DFT results

compound  space group  functional  ΔH_mix relative to Cu₂HgGeS₄ (I-42m) and Cu₂HgGeTe₄ (I-42m) [meV per atom]
Cu2HgGeTe2S2  Fmm2  DFT (PBEsol)  45.49